{"compound": "BiBa₂O₄", "space_group": "I4/mmm", "method": "r2SCAN", "elastic shear modulus [GPa]": 47.8, "Young's modulus [GPa]": 123, "Poisson's ratio": 0.29, "crystal density [g/cm3]": 7.08, "K [GPa]": 98.0, "universal anisotropy index (5G_V/GR + KV/KR − 6)": 0.26}
{"compound": "BaMgIn", "space_group": "P4/nmm", "method": "r2SCAN", "elastic shear modulus [GPa]": 16.3, "Young's modulus [GPa]": 40.7, "Poisson's ratio": 0.25, "crystal density [g/cm3]": 4.44, "K [GPa]": 26.7, "universal anisotropy index (5G_V/GR + KV/KR − 6)": 0.31}
{"compound": "IrSnS₃", "space_group": "P2₁/m", "method": "r2SCAN+rVV10", "elastic shear modulus [GPa]": 26.3, "Young's modulus [GPa]": 67.2, "Poisson's ratio": 0.28, "crystal density [g/cm3]": 6.71, "K [GPa]": 41.5, "universal anisotropy index (5G_V/GR + KV/KR − 6)": 2.5}
{"compound": "Ga₆Pt₃La₂", "space_group": "P6̄2m", "method": "r2SCAN", "elastic shear modulus [GPa]": 26.8, "Young's modulus [GPa]": 74.0, "Poisson's ratio": 0.38, "crystal density [g/cm3]": 9.65, "K [GPa]": 101, "universal anisotropy index (5G_V/GR + KV/KR − 6)": 0.02}
{"compound": "Pt₉Pd₂Mn", "space_group": "P4/mmm", "method": "r2SCAN", "elastic shear modulus [GPa]": 71.5, "Young's modulus [GPa]": 195, "Poisson's ratio": 0.37, "crystal density [g/cm3]": 18.5, "K [GPa]": 241, "universal anisotropy index (5G_V/GR + KV/KR − 6)": 0.59}
{"compound": "In₅CoLa", "space_group": "P4/mmm", "method": "r2SCAN", "elastic shear modulus [GPa]": 37.3, "Young's modulus [GPa]": 93.8, "Poisson's ratio": 0.26, "crystal density [g/cm3]": 7.78, "K [GPa]": 64.0, "universal anisotropy index (5G_V/GR + KV/KR − 6)": 0.12}
{"compound": "Al₅InCa₅", "space_group": "P6̄m2", "method": "r2SCAN", "elastic shear modulus [GPa]": 25.9, "Young's modulus [GPa]": 65.0, "Poisson's ratio": 0.25, "crystal density [g/cm3]": 2.67, "K [GPa]": 44.0, "universal anisotropy index (5G_V/GR + KV/KR − 6)": 0.54}
{"compound": "BaSr4Pd", "space_group": "C2/c", "method": "r2SCAN", "elastic shear modulus [GPa]": 7.9, "Young's modulus [GPa]": 19.5, "Poisson's ratio": 0.24, "crystal density [g/cm3]": 3.32, "K [GPa]": 12.1, "universal anisotropy index (5G_V/GR + KV/KR − 6)": 0.74}
{"compound": "BaNiF5", "space_group": "P212121", "method": "r2SCAN+U", "elastic shear modulus [GPa]": 26.7, "Young's modulus [GPa]": 69.0, "Poisson's ratio": 0.29, "crystal density [g/cm3]": 5.10, "K [GPa]": 53.3, "universal anisotropy index (5G_V/GR + KV/KR − 6)": 0.79}
{"compound": "RhZr₆Ge₂", "space_group": "P6̄2m", "method": "r2SCAN", "elastic shear modulus [GPa]": 47.7, "Young's modulus [GPa]": 127, "Poisson's ratio": 0.33, "crystal density [g/cm3]": 7.29, "K [GPa]": 124, "universal anisotropy index (5G_V/GR + KV/KR − 6)": 1.9}
{"compound": "TiV3Mn4", "space_group": "Pmmm", "method": "r2SCAN", "elastic shear modulus [GPa]": 75.3, "Young's modulus [GPa]": 164, "Poisson's ratio": 0.09, "crystal density [g/cm3]": 6.60, "K [GPa]": 66.2, "universal anisotropy index (5G_V/GR + KV/KR − 6)": 0.12}
{"compound": "V₆BaK₄O₁₈", "space_group": "R3c", "method": "r2SCAN", "elastic shear modulus [GPa]": 15.2, "Young's modulus [GPa]": 38.7, "Poisson's ratio": 0.27, "crystal density [g/cm3]": 2.95, "K [GPa]": 28.0, "universal anisotropy index (5G_V/GR + KV/KR − 6)": 0.15}
{"compound": "ZnPd₃Ca₃", "space_group": "Cmcm", "method": "r2SCAN", "elastic shear modulus [GPa]": 25.8, "Young's modulus [GPa]": 68.0, "Poisson's ratio": 0.32, "crystal density [g/cm3]": 5.45, "K [GPa]": 62.2, "universal anisotropy index (5G_V/GR + KV/KR − 6)": 0.17}
{"compound": "Zn2SnTe4", "space_group": "P-42m", "method": "r2SCAN+rVV10", "elastic shear modulus [GPa]": 20.5, "Young's modulus [GPa]": 52.0, "Poisson's ratio": 0.27, "crystal density [g/cm3]": 5.73, "K [GPa]": 37.1, "universal anisotropy index (5G_V/GR + KV/KR − 6)": 0.90}
{"compound": "Sn₃Ca₆SrN₂", "space_group": "Cmmm", "method": "r2SCAN", "elastic shear modulus [GPa]": 39.8, "Young's modulus [GPa]": 94.3, "Poisson's ratio": 0.18, "crystal density [g/cm3]": 3.98, "K [GPa]": 49.6, "universal anisotropy index (5G_V/GR + KV/KR − 6)": 0.08}
{"compound": "FeMn₅MgO₁₂", "space_group": "P1", "method": "r2SCAN+U+rVV10", "elastic shear modulus [GPa]": 53.2, "Young's modulus [GPa]": 133, "Poisson's ratio": 0.25, "crystal density [g/cm3]": 4.47, "K [GPa]": 65.7, "universal anisotropy index (5G_V/GR + KV/KR − 6)": 5.8}